tetragonal SrPbHfTiO6 [I-4] / DFT-r2SCAN / calculated largest energy gap near the Fermi level: 2.945 eV / calculated HOMO-LUMO gap: 2.945 eV
monoclinic LaYTa2O8 (lanthanum yttrium tantalum oxide) [C2] / DFT-PBE / calculated E_gap: 4.12 eV